Simulation summary

BCl₂(N(SiMe3)2) + e⁻ → BCl₂ + [N(SiMe3)2]⁺ (rearranged) + 2 e⁻, gas phase, hmds: bis(trimethylsilyl)amido; ωB97M-V//ωB97X-D3(BJ) (remark: not checked against measurements); thermochemical threshold energy at 0 K 11.29 eV
TiCl₃⁻ channel of dissociative electron attachment to gaseous TiCl₃(hmds), with loss of neutral hmds, hmds: bis(trimethylsilyl)amido; ωB97M-V//ωB97X-D3(BJ) (remark: not checked against measurements); thermochemical threshold energy at 0 K 1.39 eV
gas-phase dissociative ionization e⁻ + AsCl2(OiPr) → AsCl2⁺ + OiPr + 2 e⁻; r2SCAN-D4//ωB97X-D3(BJ) (remark: not checked against measurements); thermochemical threshold energy at 0 K 11.73 eV
gas-phase dissociative electron attachment e⁻ + Mg(OiPr)2 → Mg(OiPr) + OiPr⁻; PBE0-D3(BJ)//ωB97X-D3(BJ) (remark: not checked against measurements); thermochemical threshold energy at 0 K 2.19 eV
gas-phase dissociative electron attachment e⁻ + AsH(NEtMe)2 → AsH(NEtMe) + NEtMe⁻; ωB97M-V//ωB97X-D3(BJ) (remark: not checked against measurements); thermochemical threshold energy at 0 K 1.69 eV
gas-phase dissociative electron attachment e⁻ + WCl5(NEt2) → WCl5 + NEt2⁻; ωB97M-V//ωB97X-D3(BJ) (remark: not checked against measurements); thermochemical threshold energy at 0 K 1.25 eV
gas-phase ion-pair formation e⁻ + Te(NH2)(NHtBu) → Te(NH2)⁻ + NHtBu⁺ (rearranged) + e⁻; PBE0-D3(BJ)//ωB97X-D3(BJ) (remark: not checked against measurements); thermochemical threshold energy at 0 K 5.51 eV
gas-phase dissociative ionization e⁻ + HNsBu2 → CH3CHNHCH(CH3)CH2CH3 + C2H5⁺ + 2 e⁻, parent molecule: di-sec-butylamine; CCSD(T)//ωB97X-D3(BJ); thermochemical threshold energy at 0 K 11.49 eV
the gas-phase dissociative ionization e⁻ + CoCp(CO)(thf) → Co(CO)(thf)⁺ + Cp + 2 e⁻, thf: tetrahydrofuran; PBE0-D3(BJ)//ωB97X-D3(BJ) (remark: not checked against measurements; the double hybrid and the other functionals disagree; a ground state's spin is unsure); thermochemical threshold energy at 0 K 8.57 eV
gas-phase ion-pair formation e⁻ + Co(CO)(NO)(PMe3) → Co(CO)(NO)⁻ + PMe3⁺ + e⁻; ωB97M-V//ωB97X-D3(BJ) (remark: not checked against measurements; spin-contaminated); thermochemical threshold energy at 0 K 7.81 eV
gas-phase DEA to SiCl₃(hmds) forming SiCl₃ + hmds⁻, hmds: bis(trimethylsilyl)amido; ωB97M-V//ωB97X-D3(BJ) (remark: not checked against measurements); thermochemical threshold energy at 0 K 2.31 eV
the gas-phase dissociative ionization e⁻ + SeMe(NHtBu) → SeMe + NHtBu⁺ (rearranged) + 2 e⁻; PBE0-D3(BJ)//ωB97X-D3(BJ) (remark: not checked against measurements); thermochemical threshold energy at 0 K 7.17 eV
gas-phase dissociative ionization e⁻ + CrCp(OH) → CrCp⁺ + OH + 2 e⁻; PBE0-D3(BJ)//ωB97X-D3(BJ) (remark: not checked against measurements); thermochemical threshold energy at 0 K 10.62 eV
gas-phase DI process e⁻ + Cr(CO)₅(OH₂) → 2e⁻ + Cr(CO)₅⁺ + H₂O; ωB97M-V//ωB97X-D3(BJ) (remark: not checked against measurements; far from the other functionals; a ground state's spin is unsure); thermochemical threshold energy at 0 K 8.17 eV
the gas-phase dissociative electron attachment e⁻ + La(OEt)3 → La(OEt)2⁻ + OEt; PBE0-D3(BJ)//ωB97X-D3(BJ) (remark: not checked against measurements; a structure keeps a stray imaginary mode); thermochemical threshold energy at 0 K 3.81 eV
NiPr₂⁻ + TeCl fragmentation channel in DEA to gaseous TeCl(NiPr₂); B2GP-PLYP-D3(BJ)//ωB97X-D3(BJ) (remark: not checked against measurements); thermochemical threshold energy at 0 K 1.32 eV
the gas-phase dissociative ionization e⁻ + Fe(chd)(CO)3 → Fe(chd)(CO)2⁺ + CO + 2 e⁻, chd: 1,3-cyclohexadiene; PBE0-D3(BJ)//ωB97X-D3(BJ) (remark: not checked against measurements; the double hybrid and the other functionals disagree); thermochemical threshold energy at 0 K 8.22 eV
gas-phase ion-pair formation e⁻ + WCp(NO) → W(NO)⁺ + Cp⁻ + e⁻; CCSD(T)//ωB97X-D3(BJ) (remark: not checked against measurements; some of this molecule's thresholds have a large triples correction; a ground state's spin is unsure); thermochemical threshold energy at 0 K 10.58 eV
gas-phase dissociative ionization e⁻ + AsMe2(NEtMe) → AsMe(NEtMe)⁺ + CH3 + 2 e⁻; B2GP-PLYP-D3(BJ)//ωB97X-D3(BJ) (remark: not checked against measurements); thermochemical threshold energy at 0 K 8.71 eV
gas-phase dipolar dissociation MgCl(NiPr₂) + e⁻ → MgCl⁻ + NiPr₂⁺ (rearranged) + e⁻; PBE0-D3(BJ)//ωB97X-D3(BJ) (remark: not checked against measurements); thermochemical threshold energy at 0 K 6.03 eV
gas-phase dissociative electron attachment e⁻ + CoCp(thf) → Co(thf) + Cp⁻, thf: tetrahydrofuran; r2SCAN-D4//ωB97X-D3(BJ) (remark: not checked against measurements); thermochemical threshold energy at 0 K 1.76 eV
gas-phase dipolar dissociation e⁻ + Sc(iPr)Cl₂ → ScCl₂⁻ + iPr⁺ + e⁻; PBE0-D3(BJ)//ωB97X-D3(BJ) (remark: not checked against measurements); thermochemical threshold energy at 0 K 8.58 eV
the gas-phase dissociative electron attachment e⁻ + CoCp(NMe3) → Co(NMe3)⁻ (as loosely held pieces) + Cp; ωB97M-V//ωB97X-D3(BJ) (remark: not checked against measurements); thermochemical threshold energy at 0 K 3.29 eV
the gas-phase ion-pair formation e⁻ + HfH(NMe2)2 → HfH(NMe2)⁻ + NMe2⁺ (rearranged) + e⁻; B2GP-PLYP-D3(BJ)//ωB97X-D3(BJ) (remark: not checked against measurements; spin-contaminated); thermochemical threshold energy at 0 K 9.74 eV
gas-phase dissociative ionization e⁻ + Fe(dmbd)(CO)3 → Fe(CO)3 + dmbd⁺ + 2 e⁻, dmbd: 2,3-dimethylbutadiene; r2SCAN-D4//ωB97X-D3(BJ) (remark: not checked against measurements; the double hybrid and the other functionals disagree); thermochemical threshold energy at 0 K 10.93 eV
gas-phase dissociative ionization e⁻ + Pt(vtms)(CO)2 → Pt(CO)2 + SiMe3(vinyl)⁺ + 2 e⁻, vtms: vinyltrimethylsilane; r2SCAN-D4//ωB97X-D3(BJ) (remark: not checked against measurements); thermochemical threshold energy at 0 K 10.20 eV
the gas-phase ion-pair formation e⁻ + W(PF3)4 → W(PF3)3⁺ + PF3⁻ + e⁻; B2GP-PLYP-D3(BJ)//ωB97X-D3(BJ) (remark: not checked against measurements); thermochemical threshold energy at 0 K 10.60 eV
Br-loss channel forming WCl₂Br₂⁻ in DEA to gaseous WCl₂Br₃; CCSD(T)//ωB97X-D3(BJ) (remark: not checked against measurements; some of this molecule's thresholds have a large triples correction); thermochemical threshold energy at 0 K -0.28 eV
gas-phase dissociative ionization e⁻ + BH(iPr)2 → BH(iPr)⁺ (rearranged) + iPr + 2 e⁻; CCSD(T)//ωB97X-D3(BJ) (remark: not checked against measurements); thermochemical threshold energy at 0 K 10.84 eV
gas-phase dissociative ionization e⁻ + CoCp(CO)(py) → CoCp(CO) + pyridine⁺ + 2 e⁻, py: pyridine; ωB97M-V//ωB97X-D3(BJ) (remark: not checked against measurements; a ground state's spin is unsure); thermochemical threshold energy at 0 K 9.77 eV
gas-phase dissociative electron attachment e⁻ + LaH(OEt)2 → La(OEt)2 + H⁻; r2SCAN-D4//ωB97X-D3(BJ) (remark: not checked against measurements); thermochemical threshold energy at 0 K 1.99 eV
gas-phase dissociative electron attachment e⁻ + MnCp(CO)(N2) → Mn(CO)(N2)⁻ + Cp; ωB97M-V//ωB97X-D3(BJ) (remark: not checked against measurements; a ground state's spin is unsure; spin-contaminated); thermochemical threshold energy at 0 K 2.83 eV